Computed values

TaCoTe5 (Cmcm) / MS-B86bl (remark: doubtful: it includes the strain energy of another functional's geometry) / E$_{form}$ -0.28 eV atom⁻¹
NaLiMn$_2$Cl$_6$ (R3) / SCAN (remark: doubtful) / electron effective mass 5.59 m₀
Zr$_4$Ta$_4$Rh (I4/mmm) / r2SCAN+SOC / cell volume per atom 19.2 A^3/atom
Cu$_2$InAlTe$_4$ (I$\bar{4}$2m) / DFT-HSE06 / calculated minimum direct band gap 1.169 eV